Task: estimate the DFT-LDA result for CdSe in P63/mmc.
Answer: electronic DOS in a window of about ±0.2 eV centered on the Fermi energy 0.077 states/eV per atom